Computed values

yttrium gallium nitride (Y<sub>3</sub>GaN) [#221] by isotropic Eliashberg theory in r2SCAN => superconducting temperature by isotropic Eliashberg theory 0.0 K
BaCaAg4 [P6/mmm], spin-orbit: if heavy by isotropic Eliashberg theory in r2SCAN => superconducting temperature by isotropic Eliashberg theory 0.0 K
hafnium titanium nitride (HfTi<sub>2</sub>N<sub>3</sub>) [#164], spin-orbit: if heavy by Eliashberg theory (on r2SCAN's linear response, with PBEsol's spin-orbit correction) => superconducting temperature by isotropic Eliashberg theory 11.7 K, superconducting temperature by anisotropic Eliashberg theory in r2SCAN, with any correction for spin-orbit coupling 11.9 K, electron-phonon coupling λ 0.80, logarithmic mean energy of the phonons that couple in r2SCAN, with any correction for spin-orbit coupling 29.1 meV, Sommerfeld coefficient γ in r2SCAN, with any correction for spin-orbit coupling 9.13 mJ/(mol K²), London penetration depth without defects in r2SCAN, with any correction for spin-orbit coupling 40 nm
A15 Zr<sub>3</sub>Hg, spin-orbit: if heavy by Eliashberg theory (on r2SCAN's linear response, with PBEsol's spin-orbit correction) => superconducting temperature by isotropic Eliashberg theory 0.0 K, superconducting temperature by anisotropic Eliashberg theory in r2SCAN, with any correction for spin-orbit coupling 0.0 K, electron-phonon coupling λ 0.33, logarithmic mean energy of the phonons that couple in r2SCAN, with any correction for spin-orbit coupling 14.7 meV, Sommerfeld coefficient γ in r2SCAN, with any correction for spin-orbit coupling 9.24 mJ/(mol K²), product of λ and the phonons' mean square energy in r2SCAN, with any correction for spin-orbit coupling 88 meV²
niobium indium silicide (Nb<sub>6</sub>InSi) [#53] by isotropic Eliashberg theory in r2SCAN => superconducting temperature by isotropic Eliashberg theory 19.8 K
intermetallic Nd<sub>8</sub>Th [#139] by isotropic Eliashberg theory in r2SCAN => superconducting temperature by isotropic Eliashberg theory 5.1 K
Mo5Si2As [Fmmm], spin-orbit: if heavy by isotropic Eliashberg theory in r2SCAN => superconducting temperature by isotropic Eliashberg theory 13.4 K
SrPd2Ge [R-3m] by isotropic Eliashberg theory in PBEsol => superconducting temperature by isotropic Eliashberg theory 0.7 K
Y2Co3Al9 [Cmcm] by isotropic Eliashberg theory in PBEsol => superconducting temperature by isotropic Eliashberg theory 0.0 K
strontium cadmium silicide (Sr<sub>4</sub>CdSi<sub>7</sub>) [#187], spin-orbit: if heavy by isotropic Eliashberg theory in r2SCAN => superconducting temperature by isotropic Eliashberg theory 7.9 K
magnesium silver boride (Mg<sub>2</sub>AgB<sub>2</sub>) [#166], spin-orbit: if heavy by isotropic Eliashberg theory in r2SCAN => superconducting temperature by isotropic Eliashberg theory 1.9 K
intermetallic CaHg<sub>2</sub> [#191], spin-orbit: if heavy by Eliashberg theory (on r2SCAN's linear response, with PBEsol's spin-orbit correction) => superconducting temperature by isotropic Eliashberg theory 0.3 K, superconducting temperature by anisotropic Eliashberg theory in r2SCAN, with any correction for spin-orbit coupling 0.6 K, electron-phonon coupling λ 0.48, logarithmic mean energy of the phonons that couple in r2SCAN, with any correction for spin-orbit coupling 5.5 meV, Sommerfeld coefficient γ in r2SCAN, with any correction for spin-orbit coupling 3.86 mJ/(mol K²), London penetration depth without defects in r2SCAN, with any correction for spin-orbit coupling 49 nm